Calculated properties

| Crystal | Space group | System | Theory | Remark | Result |
|---|---|---|---|---|---|
| a free-standing (101) film of 5 cation layers cut from tetragonal (P42/nmc) HfO2 | - | indexed on a 3.6 × 3.6 × 5.2 Å cell, with 1 HF taken up on each face per 45 Å² cell | r2SCAN+rVV10 | not checked against measurements | mean cation Bader charge in cation layer 1 (counted from the surface, mean of both faces) 2.67 e; mean cation Bader charge in cation layer 2 (counted from the surface, mean of both faces) 2.68 e; mean cation Bader charge in cation layer 3 (counted from the surface, mean of both faces) 2.68 e |
| atomic N adsorbed on Ir(111) precovered with 5.8 CH per nm² | - | 1.03 nm² cell | rev-vdW-DF2 | this method missed its lab check on clean surfaces | formation energy (against NH3(g) and H2(g)) 0.97 eV; change in adsorption energy from the clean surface (positive if weaker) 0.47 eV |
| the gas-phase dissociative electron attachment e⁻ + Mo(C4H6)(CO)2 → Mo(CO)2⁻ + 1,3-C4H6 | - | ligand: butadiene | ωB97M-V//ωB97X-D3(BJ) | not checked against measurements | thermochemical threshold energy at 0 K 1.88 eV |
| hydroxyl-covered monoclinic ZrO2(-111) with a bridging OH density of 4.5 × 10¹⁴ cm⁻² | - | N atom (in C6H18HfN3; bonded to 2 C and Hf, and to Zr of the surface; one of 2 alike) of the adsorbed product of the step O-H* + Hf(NMe2)4 → O-Hf(NMe2)3* + HNMe2, at a coverage of 0.75/nm² | HSE06 ΔSCF on r2SCAN+rVV10 geometries | not checked against measurements; the product may have lower forms | core-level N 1s binding-energy shift (relative to N bonded to 2 C and Hf in gaseous Hf(NMe2)4) -0.25 eV |
| gaseous COBr2 | - | name: carbonyl bromide | ωB97M-V//ωB97X-D3(BJ) | not checked against measurements; spin-contaminated | anion vertical detachment energy 3.79 eV |
| tetragonal P42/nmc ZrO2 with Sc and V substituting 3.12% and 3.12% of the cations, respectively | - | cell and ions relaxed to zero stress, single Zr30ScVO64 SQS cell | DFT (LDA) | not checked against measurements | shortest edge of the pseudocubic cell 5.033 Å; middle edge of the pseudocubic cell 5.033 Å; longest edge of the pseudocubic cell 5.092 Å |
| bare ruthenium(0001) | - | reaction HfCp2Cl2 → C10H9Cl2Hf* + H* (by C-H scission; HfCp2Cl2 = dichlorobis(cyclopentadienyl)hafnium) at a full inhibitor layer of butanethiol (bound by BuSH → C4H9S* + ½ H2; 5.7 per nm²), less one molecule per cell,, cell footprint 1.57 nm², gas pressure set to 10 Pa | transition-state theory on optB88-vdW//r2SCAN+rVV10 | not checked against measurements; an unconfirmed saddle; assumes that the H is carried off; with estimated vibrations | log10 of the net rate per site in s⁻¹, ignoring competing reactions (150 °C) -10.3; log10 of the net rate per site in s⁻¹, ignoring competing reactions (250 °C) -8.7; log10 of the net rate per site in s⁻¹, ignoring competing reactions (350 °C) -7.5 |
| am-InGaZnO4 | - | O atom (neighbours Ga at 1.86 Å (which has 5 O), In at 2.09 Å (5 O), In at 2.12 Å (5 O); 3.39 Å from the defect) at an O vacancy holding one H (charge -1; as H on metal; the missing O was bonded to 3 In and 1 Zn; nearest metals Zn at 1.6 Å, In at 2.0 Å, In at 2.3 Å, In at 2.5 Å and Ga at 3.6 Å) | DFT-r2SCAN | not checked against measurements; a learned potential made the glass; metals trap two of the electrons, and in HSE06 such forms are almost never as stable as charge +1; without the cell's charged background, about 0.2 eV higher per unit of positive charge; with the core hole its sign may differ | initial-state O 1s binding-energy shift (relative to its element's mean in the defect-free film) -0.31 eV; initial-state O 1s binding-energy shift (relative to the same atom without the defect) -0.56 eV |
| In-Ga-O in the amorphous phase (In:Ga at. ratio 1:1) | - | O atom (bonded to 3 In and 1 Ga; 3.66 Å from the defect) at an O vacancy (charge +2; the missing O was bonded to 3 In; nearest metals In at 1.9 Å, In at 2.3 Å, In at 2.4 Å, In at 3.1 Å and Ga at 3.2 Å) | DFT-r2SCAN | not checked against measurements; a learned potential made the glass; without the cell's charged background, about 0.2 eV higher per unit of positive charge; with the core hole its sign may differ | initial-state O 1s binding-energy shift (relative to its element's mean in the defect-free film) -0.37 eV; initial-state O 1s binding-energy shift (relative to the same atom without the defect) 0.04 eV |
| amorphous Al2O3 with 7.2 OH per 100 Å² of surface | - | reaction O-H* + MoCl5 → O-MoCl4* + HCl at a full inhibitor layer of ethanol (bound by EtOH + OH* → C2H5O* + H2O; 5.4 per nm²), A = 1.11 nm² per cell | HSE06-D3(BJ)//r2SCAN+rVV10 | not checked against measurements; from a constrained structure, not a true saddle; one patch of a glass that a learned potential made; the slab has a lower form | transition-state energy (relative to the separated reactants) 1.05 eV; activation barrier (from the adsorbed state) 2.04 eV; shift of the transition-state energy by the inhibitor (inhibited less uninhibited surface, each at its best site) 2.50 eV |
| YMgAg | P-62m, hexagonal | DFT-r2SCAN optimised crystal structure | r2SCAN+SOC + Boltzmann transport with a constant mean free path | the same calculation in r2SCAN missed its lab check; so anisotropic that a polycrystal's value can lie far from the mean | apparent carrier density from the size of the mean Hall coefficient at 295 K 2.21 ×10²² cm⁻³; Hall mobility at 295 K per nm of mean free path 1.89 cm²/(V s) |
| clean C54-TiSi2(001) | - | reaction Ru(tmm)(CO)3 → Ru(tmm)(CO)2* + CO* (Ru(tmm)(CO)3 = tricarbonyl(trimethylenemethane)ruthenium) at a full inhibitor layer of 3-hexyne (bound by hexyne → C6H9* + H*; 2.6 per nm²), A = 1.57 nm² per cell | r2SCAN+rVV10 | not checked against measurements; an unconfirmed saddle; the slab has a lower form | transition-state energy (relative to the separated reactants) 0.99 eV; activation barrier (from the adsorbed state) 1.42 eV; shift of the transition-state energy by the inhibitor (inhibited less uninhibited surface, each at its best site) 3.38 eV |
| a single Co adatom on Si(100)-(2×1), with one H on each dimer atom | - | - | r2SCAN+rVV10 | it lies within the top layers, so is no ordinary adatom | distance to the nearest Si atom (at its lowest site) 2.13 Å; height above the clean surface's outermost atom (at its lowest site) -1.88 Å; Bader charge (at its lowest site) -0.75 e; magnitude of its Hirshfeld spin moment (at its lowest site) 0.54 μB |
| Ge_Se in free-standing monolayer 2H-MoSe2 | - | - | DFT-HSE06 | such sites, shapes and spins missed their lab check | net spin moment (charge +1) 1 μB; distance from the Ge atom to its nearest neighbour, Mo (charge +1) 2.80 Å; Bader charge of the Ge atom (charge +1) 0.27 e; net spin moment (charge 0) 0.0 μB; distance from the Ge atom to its nearest neighbour, Mo (charge 0) 2.43 Å; Bader charge of the Ge atom (charge 0) 0.14 e |
| Cu(111) with 1/4 ML of substitutional Zn in the topmost layer | - | - | DFT-PBEsol | the added element's arrangement is assumed | work function 4.79 eV |
| gas-phase dissociation Ir(acac)(chd) → Ir(acac) + chd | - | acac: acetylacetonato, chd: 1,3-cyclohexadiene | PBE0-D3(BJ)//ωB97X-D3(BJ) | not checked against measurements | bond dissociation energy at 0 K 4.36 eV |